Computed values

La5P4S (C2/m), As substituting for P (site 1 of 2), 1 in 12 by PBEsol → energy of substitution 0.11 eV
Sr$_2$IrPt$_3$Al$_4$ (C222), silver-on-platinum substitution (4-fold site), 1 in 9 by PBEsol → energy of substitution 1.88 eV